Calculated properties

CH₃CHCHCH₂(ads) → CH₂CHCHCH₂(ads) + H(ads) on the Ru(0001) surface was studied in rev-vdW-DF2 (remark: not checked against measurements), where its reaction energy relative to isolated adsorbed species, without coadsorbate interactions equals -0.45 eV.
the elementary step SiH₂I₂* → SiHI₂* + H* on Si-terminated MoSi₂(101̄1) (hexagonal phase) was studied in RPBE//rev-vdW-DF2 (remark: not checked against measurements; the surface itself rearranges; an adsorbate has partly split), where its reaction energy relative to isolated adsorbed species, without coadsorbate interactions equals -0.73 eV.
the reaction cyclo[CH2CH2CH2CHCH]* → cyclo[CH2CH2CHCHCH]* + H* on Al-terminated γ-TiAl(110) was studied in rev-vdW-DF2 (remark: not checked against measurements), where its reaction energy relative to isolated adsorbed species, without coadsorbate interactions equals -0.06 eV.
CHCHCCHC(ads) → CCHCCHC(ads) + H(ads) on the Ni(111) surface was studied in RPBE//rev-vdW-DF2 (remark: not checked against measurements), where its reaction energy relative to isolated adsorbed species, without coadsorbate interactions equals 0.20 eV.
HCOOH(ads) → CHOH(ads) + O(ads) on the Mo(321) surface was studied in optB88-vdW//rev-vdW-DF2 (remark: not checked against measurements), where its reaction energy relative to isolated adsorbed species, without coadsorbate interactions equals -1.10 eV.
Within rev-vdW-DF2//r²SCAN+rVV10, the reaction O-[C3H9Si]* + HfCp2Me2 → O-Hf(C5H5)2Me* + [C3H9Si]Me (HfCp2Me2 = bis(cyclopentadienyl)dimethylhafnium) at a full inhibitor layer of (dimethylamino)trimethylsilane (bound by SiMe3(NMe2) + H* → SiC3H9* + C2H7N; 2.8 per nm²), less one molecule per cell, on amorphous SiO2 with 4.1 OH per nm² (1.45 nm² cell) (remark: not checked against measurements; one patch of a glass that a learned potential made; the separated products may be too high; the slab has a lower form) is found to have a ΔE, separated reactants → separated products of -0.64 eV.
the reaction Al(Me-amd)(CH3)* → Al(CH3)* + Me-amd* on Rh(111) (Me-amd: N,N'-dimethylacetamidinate) was studied in r²SCAN+rVV10//rev-vdW-DF2 (remark: this method puts whole depositions too far uphill; the slab's lower magnetic state isn't used), where its reaction energy relative to isolated adsorbed species, without coadsorbate interactions equals 0.38 eV.
Within RPBE//rev-vdW-DF2, the elementary step *SiCl₂N(C(CH₃)(NCH(CH₃)₂))(CH(CH₃)₂) → *SiClN(C(CH₃)(NCH(CH₃)₂))(CH(CH₃)₂) + *Cl on the Ni/Si termination of NiSi(111) (remark: not checked against measurements; the surface itself rearranges) is found to have a reaction energy relative to isolated adsorbed species, without coadsorbate interactions of -0.63 eV.
Within rev-vdW-DF2//r²SCAN+rVV10, the reaction Cl* + H* → HCl(g) (recombinative desorption; both atoms leave one Si atom) with both atoms from the first of two neighbouring top atoms that aren't dimerised (SiH-Cl and GeH-H) on otherwise H-covered Si(001)-2×1 (2.36 nm² cell) (remark: not checked against measurements) is found to have an energy of reaction to the separated products of 2.10 eV, an E_rxn, adsorbed final state, no desorption of 1.85 eV and a desorption energy of the volatile product of 0.25 eV.
Within RPBE//rev-vdW-DF2, the reaction TiF2* + H* → TiF* + HF* on Si-terminated C49-TiSi2(021) (axes a < c < b) (remark: this method puts whole depositions too far uphill; the surface itself rearranges) is found to have a reaction energy relative to isolated adsorbed species, without coadsorbate interactions of 1.12 eV.
The reaction RuO4 → RuO3(H)* + O(H)* (in which its Ru-O bond parts, with what it took from the surface in brackets) on H-passivated 4H-SiC(0001) with one H atom per top-layer Si (0.98 nm² cell) was studied in rev-vdW-DF2//r²SCAN+rVV10 (remark: not checked against measurements; a structure isn't fully relaxed; on the hexagonally stacked one of this polytype's two terraces), where its E(adsorbed products) − E(separated reactants) equals -4.13 eV.
The reaction [C6H5S]* + Mo(CO)6 → [C6H5S]Mo(CO)5* + CO at a full inhibitor layer of benzenethiol (bound by PhSH + OH* → C6H5S* + H2O; 2.7 per nm²) on a-Al₂O₃ (7.2 OH/nm²) (1.11 nm² cell) was studied in r²SCAN+rVV10 (remark: not checked against measurements; one patch of a glass that a learned potential made; the slab has a lower form), where its E(adsorbed products) − E(separated reactants) equals -0.27 eV and its ΔE, separated reactants → separated products equals -0.03 eV.
Within r²SCAN+rVV10//rev-vdW-DF2, the reaction Ir(MeCp)(cod)* + O* → Ir(cyclo[C(CH2)CHCHCHCH])(cod)* + OH* on Ir(111) (cod: 1,5-cyclooctadiene) (remark: this method puts whole depositions too far uphill) is found to have a reaction energy relative to isolated adsorbed species, without coadsorbate interactions of -2.92 eV.
The reaction O-H* + MoCp2H2 → O-MoH2(C5H5)* + CpH (MoCp2H2 = bis(cyclopentadienyl)dihydridomolybdenum) on TiN(111) with θ(O) = 1 at the next N sites and θ(H) = 1/3 on top of the O (0.93 nm² cell) was studied in rev-vdW-DF2//r²SCAN+rVV10 (remark: not checked against measurements; the gaseous product is hardly bound there), where its E(adsorbed products) − E(separated reactants) equals 0.86 eV.
Within optB88-vdW//r²SCAN+rVV10, the reaction [C4H9S]* + Hf(OtBu)4 → OtBu* + [C4H9S]Hf(OtBu)3 (Hf(OtBu)4 = tetrakis(tert-butoxo)hafnium) at a full inhibitor layer of butanethiol (bound by BuSH + OH* → C4H9S* + H2O; 3.3 per nm²), less one molecule per cell, on amorphous HfO2 with 6.7 OH per nm² (1.19 nm² cell) (remark: not checked against measurements; in the adsorbed product the ligand only bridges to the surface; one patch of a glass that a learned potential made) is found to have an E(adsorbed products) − E(separated reactants) of -0.44 eV.
Within r²SCAN+rVV10//rev-vdW-DF2, cyclo[CH₂CH₂CH₂CHCH]* → cyclo[CH₂CH₂CHCHCH]* + H* on W(110) (remark: not checked against measurements) is found to have a reaction energy relative to isolated adsorbed species, without coadsorbate interactions of -0.40 eV.
the reaction Me-amd* → CH3CNCH3* + CH3N* on Al-terminated RuAl(100) (Me-amd: N,N'-dimethylacetamidinate) was studied in RPBE//rev-vdW-DF2 (remark: not checked against measurements), where its reaction energy relative to isolated adsorbed species, without coadsorbate interactions equals 0.81 eV.
*CH₃C(C)CH₃ → *CH₃C(C)CH₂ + *H on the Al/Co-terminated CoAl(110) facet was studied in RPBE//rev-vdW-DF2 (remark: not checked against measurements), where its reaction energy relative to isolated adsorbed species, without coadsorbate interactions equals 0.15 eV.